First-principles data

compound  case  method  remark  result
gaseous Si(CH3)2(N(CH3)2)(NHSi(OSiH3)3)  -  ωB97X-D3(BJ)  -  total dipole moment 2.39 D
second transition state of attack by aqueous HF with H3O⁺ on the SiO2 model cluster SiF3-OSi(OH)F2 (Si–O cleavage pathway)  3 further explicit waters, etchant at 1 mol/L, its parts already together, associative path; at this point: Si-O forms  B3LYP-D4/C-PCM  -  r(Si–O_leaving) 1.686 Å; imaginary frequency magnitude 58 cm-1; interatomic distance r(Si-O) for the developing bond 2.824 Å; forming bond–leaving group bond angle 75 deg
reaction Al(CH3CH(CH2)CH3)(Me-amd)* → Al(Me-amd)* + CH3CH(CH2)CH3* on Al-terminated θ-CuAl2(001)  Me-amd: N,N'-dimethylacetamidinate  rev-vdW-DF2  this method missed its lab check  E_a from the adsorbed reactant 0.73 eV
uncovered (0001) face of ruthenium  band of the Ru-O stretch of O bonded to Mo and Ru (mixed with the skeletal bend at Mo bonded to Cl, two O and three Ru; Mo-Cl stretch of Cl bonded to Mo; the higher in wavenumber of 2 such; one mode per cell) at the reacting site after the step MoO2Cl2 → MoO2Cl* + Cl*, 1.0 nm² surface cell  DFT (PBEsol)  the product may have lower forms  average length of the bonds undergoing the stretching vibration 2.046 Å
hydroxylated (010) face of β-phase Ga2O3 with singly coordinated OH at 5.8 nm⁻² and bridging OH at 5.8 nm⁻²  band of the O-H stretch of OH bonded to Ga (4 modes per cell), 1.4 nm² surface cell  r²SCAN+rVV10  such values missed their lab check in r2SCAN+rVV10; noisy force constants  minimum harmonic wavenumber among the band's modes 3796 cm-1; maximum harmonic wavenumber among the band's modes 3818 cm-1; harmonic frequency (E ⊥ surface) 3815 cm-1; harmonic wavenumber ν̃ probed by an in-plane electric field 3796 cm-1
wurtzite AlN with Gd on 33.3% of the cation sites  (0001) film at 0% biaxial strain, one quasi-random Al32Gd16N48 cell, lowest unconstrained path found for polarization reversal in 48 formula units  HSE06 on r²SCAN+rVV10 geometries  4f levels left out  computed band gap E_g (at the transition state) 3.58 eV
free-standing (001) slab of polar orthorhombic (Pca21) Hf0.5Zr0.5O2 with 6 cation layers  polar axis c, Hf and Zr in alternate planes, at +1.5% biaxial strain, bare, faces named by its polarization as cut  one-shot HSE06 on r²SCAN+rVV10 orbitals and geometries  not checked against measurements; the film left that phase as it relaxed, and what it became depends on the search  surface excess energy per unit area, averaged over both sides and referenced to the equally strained crystal 1.422 J/m2; energy above the unstrained bulk P21/c phase 491.9 meV per cation
free-standing (011) slab of polar orthorhombic (Pca21) ZrO2 with 8 cation layers  polar axis ∥ c, double-sided HCl adsorption at 3 per 38 Å² per face  r²SCAN+rVV10  not checked against measurements; it may have no barrier to the lower form; only metastable  mean bond length of Cl bound to 1 cation (at the polarization's negative face) 2.40 Å; mean Bader charge of Cl bound to 1 cation (at the polarization's negative face) -0.63 e; mean Bader charge of ClH bound to no cations (at the polarization's negative face) -0.01 e; average M–O_3c bond length on the negative polar face 2.09 Å; avg. O Bader charge (bound to 3 cations, negative polar face) -1.30 e; ⟨d(M–OH)⟩ for μ_3-OH on the P− face 2.33 Å
gaseous YCl3(NH2Me)  -  PBE0-D3(BJ)  -  Y-Cl bond length (central atom to ligand) 2.464 Å; Y-N bond length (central atom to ligand) 2.404 Å; intrinsic atomic orbital charge on the central Y 1.21 e; Bader charge of the central Y atom 2.14 e
Sn at the Cu(111)/bilayer graphene coincidence interface  substituting on the most compressed Cu site, one solute atom per 0.66 nm², matched at 12:13 surface cells, rotated by 16.1°, graphene strained by -1.5% and -1.5%  r²SCAN+rVV10  not checked against measurements; an idealized interface, with no sites tried inside the graphene  segregation energy relative to a substitutional site in bulk Cu (negative = favorable segregation) 0.17 eV
one N atom replacing one O atom in amorphous In-Ga-Zn oxide (In:Ga:Zn atomic ratio 5:1:3)  net defect charge 0, nitrogen forming bonds of 1.93 and 2.02 Å to zinc and 2.27 Å to indium  DFT (r2SCAN)  a learned potential made the glass  Bader effective charge of that N -1.19 e
otherwise H-terminated Si(111)  band of the bend of SiH bonded to two Cl and Si (2 modes per cell) at the reacting site after the step SiH2Cl2(g) → SiHCl2* + H* (at two neighbouring top atoms (bare Si and bare Si)), 1.2 nm² surface cell  DFT (PBEsol)  not checked against measurements; the product may have lower forms  infrared intensity per cell for polarization perpendicular to the surface 52 km/mol
pseudomorphic Cu film on Pd(100)  -  r²SCAN+rVV10  -  biaxial misfit strain relative to the film's own fcc (100) plane (tensile positive) 9.3 %; biaxial misfit strain relative to bcc (100) at equal atomic volume (tensile positive) -2.7 %
AlH(acac)(ads) on Ir(111)  acac: acetylacetonate  RPBE//rev-vdW-DF2  the same calculation in rev-vdW-DF2 missed its lab check  ΔE_form (ref. Al(s), CH4(g), H2O(g), H2(g)) 2.86 eV
gas-phase reaction AlCl3(AsH3) → AlCl3 + AsH3  -  a collision-limit estimate on ωB97M(2)//PBE0-D3(BJ)  not checked against measurements  log₁₀ of the upper-bound high-pressure-limit rate coefficient in s⁻¹ at 200 °C 10.3; log₁₀ of the upper-bound high-pressure-limit rate coefficient in s⁻¹ at 300 °C 11.5; log₁₀ of the upper-bound high-pressure-limit rate coefficient in s⁻¹ at 400 °C 12.3
gas-phase ligand exchange SiH2Cl2 + Al(N(CH3)2)3 → SiHCl2N(CH3)2 + AlH(N(CH3)2)2  -  ωB97X-D3(BJ)  -  reaction entropy change ΔS at 298 K and a pressure of 1 bar 27.7 J/(mol K); zero-point vibrational energy contribution to the heat of reaction -1.4 kJ/mol
SiCl2CH3 on Ni/Si-terminated NiSi(111)  -  rev-vdW-DF2  -  d_min(Si_ads-Si_surf) 2.36 Å; C–H bond length in the adsorbate 1.10 Å; C–Si bond length in the adsorbate 1.86 Å; longest Si-Cl bond length in the adsorbate 2.09 Å
amorphous In-Ga-Zn oxide (In:Ga:Zn = 4:1:1)  Ga atom (bonded to 4 O; 2.48 Å from the defect) at interstitial H (charge -1; as a hydroxyl; nearest metals Ga at 2.5 Å, Zn at 2.7 Å, In at 2.7 Å, Zn at 3.1 Å and In at 3.2 Å)  HSE06 on r²SCAN geometries  such values missed their lab check; a learned potential made the glass; it may ionize in a larger cell; metals trap two of the electrons, and in HSE06 such forms are almost never as stable as charge +1  ⁷¹Ga quadrupole coupling constant (C_Q) 22.4 MHz
complexation of aqueous Ti(OH)4(H2O)2 by C5H9NO2 to form Ti(C5H8NO2)(OH)3(H2O) plus 2 H2O  ligand, in any protonation state: L-prolinate  ωB97M-V/C-PCM//B3LYP-D4 with no outer waters  not checked against measurements, and ωB97M-V/SMD's mean absolute error on binding constants is 8.1 log units  common logarithm of the reaction equilibrium constant at 25 °C 8.9
hydrogenated amorphous silicon carbonitride (SiCN:H) with 39% H (modelled as Si36N22C28H54)  reaction Si-N + NH3 → Si-NH2 + H-N of one molecule with one Si-N bond, at one 1.77 Å bond picked as typical, with the attacked Si bonded to 1 N and 3 C, and the leaving N to 3 Si at angles of 113° and 119° to the bond  r²SCAN+rVV10  the glass is a bond-switching model; rough, as the saddle's unstable mode wasn't resolved  ZPE(TS) − ZPE(free gas) − ZPE(empty glass) 0.07 eV
amorphous In-Zn oxide (In:Zn = 2:1)  In atom (bonded to 6 O at 2.13 to 2.36 Å), defect-free, quenched sample 2  r²SCAN with semicore states  such values missed their lab check, which had only other elements; a learned potential made the glass  QCC C_Q for In-115 -225 MHz
the gas-phase dissociative electron attachment e⁻ + GaCl2(NH2) → GaCl2 + NH2⁻  -  PBE0-D3(BJ)//ωB97X-D3(BJ)  not checked against measurements  0 K thermochemical threshold energy 3.00 eV
OH-terminated amorphous SiO2 (4.1 OH nm⁻²)  etch step (*O)2SiF2 + H2O(g) + H2O(g) → (*O)SiF2(OH) + *OH + H2O(g) (H2O breaking the Si-O back bond, with a second H2O as the proton's relay; once the site has reacted with 1 HF), central Si with r(Si–F) = 1.57, 1.58 Å and r(Si–O) = 1.60, 1.61 Å before reaction, scissile bond 1.61 Å, A_cell = 1.45 nm²  transition-state theory on rev-vdW-DF2//r²SCAN+rVV10  r2SCAN+rVV10 missed its lab check on barriers; one patch of a glass that a learned potential made; one site of one small amorphous model; the surface is metastable, as it has a lower form  log10 of the elementary-step rate constant in s⁻¹ from the adsorbed state at T = 25 °C -3.0; log10 of the elementary-step rate constant in s⁻¹ from the adsorbed state at T = 250 °C 2.7; log10 of the elementary-step rate constant in s⁻¹ from the adsorbed state at T = 600 °C 5.7
a-SiO2 with OH:Si = 1:6 (Si36O75H6 cell)  one He atom, transition structure at the bottleneck site of one cell, centred 1.54 Å from the nearest atom of the original gas-free glass, encircled by 11 Si and 11 O ring atoms, nearest contact helium to hydrogen at 1.78 Å  r²SCAN+rVV10  the glass is a bond-switching model  highest harmonic eigenfrequency of the guest with the glass immobilised 390 cm-1; 2nd highest harmonic frequency from the guest-only partial Hessian 320 cm-1